| Crystal | Space group | Method | Shear modulus [GPa] | Young's modulus E [GPa] |
|---|---|---|---|---|
| BaLa$_2$AlO$_4$N | No. 140 | r2SCAN | 64 | 163 |
| HgBe$_2$Te$_3$ (mercury beryllium telluride) | No. 9 | r²SCAN+rVV10 | 29 | 74 |
| BiAs$_3$O$_6$ | No. 147 | r²SCAN+rVV10 | 10 | 26 |
| LuAM (LuAM) | - | r2SCAN | 76 | 195 |
| Ti$_{16}$N$_{17}$ (titanium nitride) | No. 87 | r²SCAN+rVV10 | 198 | 483 |
| Al$_3$Si$_{33}$BC$_{36}$ | No. 8 | r2SCAN | 190 | 443 |
| LiZnN (lithium zinc nitride) | No. 62 | r2SCAN | 81 | 200 |
| Hf$_8$Si$_8$PSe$_3$S$_4$ | No. 99 | r2SCAN | 93 | 226 |
| Rb-Au compound RbAu$_5$ | No. 191 | r2SCAN | 28 | 76 |
| CsC8 | Cmmm | r2SCAN | 68 | 167 |
| CsAsSe$_2$ | No. 15 | r2SCAN | 4 | 10 |
| GaTeI | No. 156 | r²SCAN+D4 | 12 | 29 |
| NaTcO$_3$ (sodium technetium oxide) | No. 201 | r2SCAN | 36 | 95 |
| Ti$_3$GeN$_2$ | No. 194 | r2SCAN | 125 | 312 |
| La2NbVO6 | P21/c | r2SCAN | 65 | 173 |
| ordered Hg$_{0.2}$Cd$_{0.8}$Se | No. 156 | r²SCAN+rVV10 | 14 | 38 |